DFT results

tetragonal Zn$_{4}$Te$_{2}$SeS (I$\bar{4}$2m)
functional: HSE06+D3
energy of formation: -0.7 eV/atom

double perovskite Ba$_{2}$InTaO$_{6}$
functional: r2SCAN+rVV10
energy of formation: -3.1 eV/atom

Pd6S (P-31c)
functional: r2SCAN+rVV10
energy of formation: -0.2 eV/atom

trigonal PbTe$_{2}$ (P$\bar{3}$m1)
functional: r2SCAN+rVV10
energy of formation: -0.1 eV/atom

triclinic La$_{2}$Mo$_{2}$O$_{9}$ (P1)
functional: r²SCAN
energy of formation: -2.9 eV/atom

orthorhombic AgAsSe (Pnma)
functional: r²SCAN
energy of formation: -0.1 eV/atom

orthorhombic CdAlAsSe (Pmn2$_{1}$)
functional: r²SCAN
energy of formation: -0.7 eV/atom

cubic TiSb (P2$_{1}$3)
functional: r²SCAN
energy of formation: -0.5 eV/atom
observed: TiSb (P63/mmc): formation enthalpy -140.6 kJ/mol (combustion calorimetry)

La28FePd11 (Cm)
functional: r²SCAN
energy of formation: -0.5 eV/atom

tetragonal Cs$_{3}$Ta(O$_{2}$)$_{4}$ (I$\bar{4}$2m)
functional: r2SCAN+rVV10
energy of formation: -1.6 eV/atom

orthorhombic Cs$_{12}$Ir$_{3}$VF$_{28}$ (Immm)
functional: r²SCAN
energy of formation: -2.7 eV/atom

orthorhombic TiRu$_{7}$O$_{16}$ (Immm)
functional: r²SCAN
energy of formation: -1.4 eV/atom

monoclinic Sc$_{5}$Ge$_{2}$ (C2/c)
functional: r2SCAN+rVV10
energy of formation: -0.7 eV/atom

CuScS2 (P3m1)
functional: r2SCAN+rVV10
energy of formation: -1.5 eV/atom

triclinic Ti$_{15}$VO$_{24}$ (P1)
functional: r2SCAN+U
energy of formation: -3.1 eV/atom

triclinic BaSrLaBiO$_{6}$ (P$\bar{1}$)
functional: HSE
energy of formation: -2.4 eV/atom

tetragonal MgAgSb (I$\bar{4}$c2)
functional: r²SCAN
energy of formation: -0.3 eV/atom

cubic ordered Ta$_{3}$W$_{0.875}$Mo$_{0.125}$ (Fm$\bar{3}$m)
functional: r²SCAN
energy of formation: 0.0 eV/atom

monoclinic La$_{2}$SbH$_{3}$ (C2/m)
functional: r²SCAN
energy of formation: -1.0 eV/atom

cubic Sr$_{6}$In$_{2}$O (Fm$\bar{3}$m)
functional: r2SCAN+rVV10
energy of formation: -0.9 eV/atom

hexagonal Y$_{27}$BeB$_{53}$ (P$\bar{6}$m2), ISPIN = 1
functional: r²SCAN
energy of formation: -0.6 eV/atom

trigonal RbIn$_{11}$(PF$_{6}$)$_{12}$ (P$\bar{3}$m1)
functional: r²SCAN
energy of formation: -2.7 eV/atom

tetragonal Ca$_{5}$Ac$_{2}$ (I4/mmm)
functional: r²SCAN
energy of formation: 0.0 eV/atom

Dy2Tm3S6 (C2/m)
functional: r²SCAN
energy of formation: -2.4 eV/atom

orthorhombic Ni$_{2}$InGe (Pbcm)
functional: r²SCAN
energy of formation: -0.2 eV/atom

orthorhombic BaMg$_{5}$Ga$_{2}$ (Immm)
functional: r²SCAN
energy of formation: -0.3 eV/atom

cubic Zr$_{4}$Pd$_{2}$N (Fd$\bar{3}$m), ISPIN = 1
functional: r²SCAN
energy of formation: -1.0 eV/atom

tetragonal Li$_{2}$CaGeO$_{4}$ (I$\bar{4}$2m)
functional: r2SCAN+rVV10
energy of formation: -2.5 eV/atom

NiRh2S4 (Fd-3m)
functional: r2SCAN+rVV10
energy of formation: -0.6 eV/atom

orthorhombic Sc$_{2}$HfS$_{4}$ (Cmmm)
functional: r2SCAN+rVV10
energy of formation: -2.1 eV/atom

petzite Ag3AuTe2
functional: r²SCAN
energy of formation: -0.1 eV/atom

tetragonal CaCu$_{16}$Cd$_{7}$Sn$_{8}$S$_{32}$ (I$\bar{4}$2m)
functional: r2SCANh
energy of formation: -0.6 eV/atom